Computed values

At the DFT-PBEsol level, Au1 S1 Sb1 Se1 in R3m, #160 (under an applied pressure of 2 GPa) shows a unit-cell parameter a of 4.014 Å, a c lattice constant of 22.88 Å, a volumetric mass density of 6.707 g/cm3, a mean distance to the closest neighbouring atom of 2.391 Å, a shortest Se–neighbor distance in the first coordination shell of 2.368 Å and a distance from selenium to the furthest atom in its first coordination sphere of 2.368 Å.